DFT results

Calculations on N on the C site (N_C) in C2SiTi3 MAX phase (1 in 16) with r2SCAN yield a substitution energy E_sub of -1.9 eV.

Calculations on FeNiSnZn(110) [P4mm, no. 99] (8.6 Å film) with PBE yield a surface energy γ of 0.6 J m-2.

Experiment gives undoped Mg2Si (antifluorite, Fm-3m) a band gap of 0.77 eV (0 K, indirect). With PBEsol, we obtain for a neutral Mg vacancy in Mg2Si [Fm-3m] (24-atom cell) a calculated largest energy gap near the Fermi level of 0.247 eV and a calculated energy gap between occupied and unoccupied states of 0.000 eV.

Calculations on NiAgIn3 [P3m1] with PBE yield an incompressibility of 66 GPa.

Calculations on a neutral O vacancy (next to 2 Ga and 1 Sc) in ScGa3O6 [Cm] (30-atom cell) with r2SCAN yield a calculated largest energy gap near the Fermi level of 2.039 eV and a calculated energy gap between occupied and unoccupied states of 2.039 eV.

Calculations on Fe2Ni(10-11) [P-3m1, no. 164] (5.9 Å film) with PBE (remark: doubtful: it includes the strain energy of another functional's geometry) yield a surface energy γ of 2.3 J m-2.

Calculations on C3NbTaTi [Imm2, no. 44] with MACE-MPA-0 (machine-learned potential) yield a G_VRH of 209.0 GPa, a Hill-averaged Young's modulus of 515.6 GPa, an isotropic Poisson ratio (VRH) of 0.233, an aggregate compressional wave velocity VP of 8.137 km s⁻¹, a speed of sound (shear waves, polycrystal) of 4.798 km s⁻¹ and a Debye temperature ΘD from the average sound velocity of 713.8 K.

Calculations on the (100) surface of Hf3NbN4 [C2/m] (5.2 Å film) with PBE yield a density of states N(E) averaged over approximately EF ± 0.2 eV of 0.768 states/eV per atom.

With PBEsol+D3, we obtain for Cd on the Na site (Cd_Na) in AsBeNa [P63/mmc, no. 194] (12.5% Cd) a calculated largest energy gap near the Fermi level of 0.230 eV and a calculated energy gap between occupied and unoccupied states of 0.000 eV.

With MACE-MPA-0 (machine-learned potential), we obtain for the (010) surface of Nb2Cr2CN [P21/m] (7.6 Å film) a surface energy γ of 2.6 J m-2.

With r2SCAN, we obtain for S on the Br site (S_Br) in BBrN2Sr2 [R-3m, no. 166] (1 in 4) a net spin magnetisation per cell of 1 μB and a highest spin moment of any atom of 0.195 μB.

Calculations on Ba on the La site (Ba_La) in CaCu5-type LaNi5 [P6/mmm, no. 191] (16.7% Ba) with BLYP yield a density of states N(E) averaged over approximately EF ± 0.4 eV of 1.115 states/eV per atom, a spin polarization around the Fermi energy of -37.50 %, a net spin magnetisation per cell of 9.162 μB and a highest spin moment of any atom of 0.358 μB.